Calculated properties

[optPBE-vdW] Au4CuSn3 (space group No. 25): volume = 22.5 A^3/atom
[PBEsol] Cd5PbSe6 (space group No. 12): average bond length from Pb to its 6 closest atoms = 2.970 angstrom, average bond length from Cd to its 6 closest atoms = 2.831 angstrom
[SevenNet-l3i5 (machine-learned potential)] TiAgCu (space group No. 107), on the lattice of ZrAgCu: softest optical mode frequency at q = 0 (negative if unstable) = 114.7 cm-1
[r2SCAN] LiScSn2O6 (space group No. 146): softest optical mode frequency at q = 0 (negative if unstable) = 173.8 cm-1
[PBEsol] Cs2HgPo2 (space group No. 12), +1.5% uniaxial strain along [001] (remark: doubtful): isotropically averaged refractive index n(λ → ∞) = 2.455
[PBEsol0] BaAl2S2Se2 (space group Cccm): calculated minimum direct band gap = 5.024 eV
[r2SCAN-L] MgCdHg2SeTe3 (space group No. 8): ΔEf = -0.46 eV per atom
[PBEsol] CaPd2PSi (space group No. 107), on the lattice of CaPd2PAs: intrinsic resistivity at 300 K = 29.3 uOhm cm
[HSE06] Ga2BP3 (space group No. 156), -2.25% biaxial strain in the (0001) plane: calculated minimum direct band gap = 1.923 eV
[SevenNet-0+D3(BJ) (machine-learned potential)] CsKNaLuF6 (space group No. 82): volume = 17.3 A^3/atom
[r2SCAN-L] Mg6Se5O (space group No. 157): E_mix (ref. MgSe and MgO, both P63mc) = 60.88 meV per atom
[r2SCAN] SrPtZn (space group No. 194), on the lattice of BaPtZn: mean nearest-neighbour (NN) spacing = 2.856 angstrom, ⟨d⟩ from the Sr site to its 12 NNs = 3.433 angstrom
[vdW-DF3-opt2] Pt4AlGa3 (space group No. 229): volume = 14.9 A^3/atom
[PBEsol] RbMgInF4 (space group No. 107): calculated VBM–CBM gap = 3.12 eV
[r2SCAN] BaMgH2O2At2 (space group No. 8): softest optical mode frequency at q = 0 (negative if unstable) = 32.19 cm-1
[r2SCAN] KClF6 (space group R-3), +0.75% uniaxial strain along [11-20]: c-axis lattice parameter = 7.100 angstrom, calculated density = 2.773 g/cm³, mean nearest-neighbour (NN) spacing = 1.930 angstrom, smallest first-neighbour distance of fluorine = 1.795 angstrom, first-shell F bond distance (max.) = 1.796 angstrom, average Poisson strain = -0.161 %